First-principles data

Compound  Case  Theory  Effective coordination number of gallium  Mean Ga bond length [Å]  Effective coordination number of indium  Mean In bond length [Å]  Effective coordination number of nitrogen  Mean N bond length [Å]
layered hexagonal (held flat) GaN with In on 8.33% of the cation sites  clamped to the wurtzite phase's (0001) plane at -2% biaxial strain, one quasi-random Ga44In4N48 cell  r2SCAN+rVV10  3.1  1.838  3.5  2.060  3.0  1.844